gas-phase dissociation Ti(SiMe3)Cl3 → Ti(SiMe3)Cl2 + Cl
functional: B2GP-PLYP-D3(BJ)//ωB97X-D3(BJ)
remark: not checked against measurements
D_0: 4.64 eV

gas-phase dissociation Mo(tBu)F5 → Mo(tBu)F4 + F
functional: r²SCAN-D4//ωB97X-D3(BJ)
remark: not checked against measurements
D_0: 3.75 eV

gas-phase dissociation InMe2I → InMeI + CH3
functional: r²SCAN-D4//ωB97X-D3(BJ)
remark: not checked against measurements
D_0: 2.33 eV

dissociation of gaseous SiF2(NH3) into SiF2 and NH3
functional: ωB97M-V//ωB97X-D3(BJ)
remark: not checked against measurements
D_0: 0.62 eV

gas-phase dissociation SMe → CH3 + S, parent molecule: methanethiyl radical
functional: PBE0-D3(BJ)//ωB97X-D3(BJ)
remark: not checked against measurements
D_0: 3.17 eV

GaI + F channel of gas-phase GaFI dissociation
functional: r²SCAN-D4//ωB97X-D3(BJ)
remark: not checked against measurements
D_0: 3.46 eV

gas-phase dissociation YCl3(SMe2) → YCl2(SMe2) + Cl
functional: r²SCAN-D4//ωB97X-D3(BJ)
remark: not checked against measurements
D_0: 5.70 eV

the gas-phase dissociation CHF=CH → CHFC + H, parent molecule: 2-fluorovinyl radical
functional: PBE0-D3(BJ)//ωB97X-D3(BJ)
remark: not checked against measurements
D_0: 4.23 eV

NiO + H channel of gas-phase Ni(O)H dissociation
functional: r²SCAN-D4//ωB97X-D3(BJ)
remark: not checked against measurements; a ground state's spin is unsure
D_0: 2.05 eV

the gas-phase dissociation TeOBr2 → TeOBr + Br
functional: r²SCAN-D4//ωB97X-D3(BJ)
remark: not checked against measurements
D_0: 2.15 eV

gas-phase dissociation GaMe(dmae) → Ga(dmae) + CH3, dmae: 2-dimethylaminoethoxo
functional: PBE0-D3(BJ)//ωB97X-D3(BJ)
remark: not checked against measurements
D_0: 1.10 eV

dissociation of gaseous SnCl3(OCH2CF3) into SnCl3 and OCH2CF3
functional: ωB97M-V//ωB97X-D3(BJ)
remark: not checked against measurements
D_0: 3.14 eV

gas-phase dissociation Ir(allyl)(CO) → Ir(allyl) + CO
functional: ωB97M-V//ωB97X-D3(BJ)
remark: not checked against measurements
D_0: 2.45 eV

gas-phase dissociation MoCpH(CO)2 → MoCp(CO)2 + H
functional: PBE0-D3(BJ)//ωB97X-D3(BJ)
remark: not checked against measurements; a ground state's spin is unsure
D_0: 2.62 eV

WCl2 + S channel of gas-phase WSCl2 dissociation
functional: ωB97M-V//ωB97X-D3(BJ)
remark: not checked against measurements; a ground state's spin is unsure
D_0: 5.45 eV

the gas-phase dissociation MoCl5(NCO) → MoCl4(NCO) + Cl
functional: r²SCAN-D4//ωB97X-D3(BJ)
remark: not checked against measurements
D_0: 1.81 eV

Fe(CO)2 + Br channel of gas-phase FeBr(CO)2 dissociation
functional: r²SCAN-D4//ωB97X-D3(BJ)
remark: not checked against measurements; the double hybrid and the other functionals disagree; a ground state's spin is unsure
D_0: 3.84 eV

gas-phase dissociation ZrCp2Cl → ZrCp2 + Cl
functional: PBE0-D3(BJ)//ωB97X-D3(BJ)
remark: not checked against measurements
D_0: 5.15 eV

the gas-phase dissociation Sc(MeCp)3 → Sc(MeCp)2 + MeCp
functional: B2GP-PLYP-D3(BJ)//ωB97X-D3(BJ)
remark: not checked against measurements
D_0: 3.31 eV

gas-phase dissociation In(hfac) → In + hfac, hfac: hexafluoroacetylacetonato
functional: B2GP-PLYP-D3(BJ)//ωB97X-D3(BJ)
remark: not checked against measurements
D_0: 4.50 eV

the gas-phase dissociation AlCpCl2 → AlCpCl + Cl
functional: B2GP-PLYP-D3(BJ)//ωB97X-D3(BJ)
remark: not checked against measurements
D_0: 4.80 eV

the gas-phase dissociation CoCl(CO)2 → Co(CO)2 + Cl
functional: PBE0-D3(BJ)//ωB97X-D3(BJ)
remark: not checked against measurements; the double hybrid and the other functionals disagree
D_0: 3.91 eV

gas-phase dissociation Al(SiMe3)Cl2 → Al(SiMe3)Cl + Cl
functional: CCSD(T)//ωB97X-D3(BJ)
remark: not checked against measurements
D_0: 5.03 eV

the gas-phase dissociation Ni(CO)2(PH3) → Ni(CO)(PH3) + CO
functional: PBE0-D3(BJ)//ωB97X-D3(BJ)
remark: not checked against measurements
D_0: 1.57 eV

gas-phase dissociation ZnMe → Zn + CH3
functional: ωB97M-V//ωB97X-D3(BJ)
remark: not checked against measurements
D_0: 0.65 eV

the gas-phase dissociation Mo(CO)3(PMe3) → Mo(CO)3 + PMe3
functional: B2GP-PLYP-D3(BJ)//ωB97X-D3(BJ)
remark: not checked against measurements
D_0: 2.00 eV

the gas-phase dissociation ZnMe2 → ZnMe + CH3
functional: r²SCAN-D4//ωB97X-D3(BJ)
remark: not checked against measurements
D_0: 2.94 eV

gas-phase dissociation C3H6 → allyl + H, parent molecule: propene, allyl: allyl radical
functional: CCSD(T)//ωB97X-D3(BJ)
remark: not checked against measurements
D_0: 3.72 eV

reaction AuI(g) → Au(g) + I(g)
functional: B2GP-PLYP-D3(BJ)//ωB97X-D3(BJ)
remark: not checked against measurements; includes a large, rough spin-orbit shift
D_0: 2.32 eV

MoHF2 + F channel of gas-phase MoHF3 dissociation
functional: PBE0-D3(BJ)//ωB97X-D3(BJ)
remark: not checked against measurements
D_0: 5.10 eV

gas-phase dissociation MoOCl(OMe) → MoOCl + OCH3
functional: CCSD(T)//ωB97X-D3(BJ)
remark: not checked against measurements; some of this molecule's thresholds have a large triples correction
D_0: 4.14 eV

gas-phase dissociation AlCl2(hfac) → AlCl(hfac) + Cl, hfac: hexafluoroacetylacetonato
functional: B2GP-PLYP-D3(BJ)//ωB97X-D3(BJ)
remark: not checked against measurements
D_0: 4.54 eV